## La3Cu2Al2 (Immm)
DFT-r2SCAN results
field gradient Vzz (Cu): 8.84 ×10²¹ V/m²
field gradient's asymmetry (Cu): 0.04
quadrupole coupling size (Cu): 47.0 MHz
highest NQR line (Cu): 23.5 MHz
field gradient Vzz (Al): 2.61 ×10²¹ V/m²
field gradient's asymmetry (Al): 0.14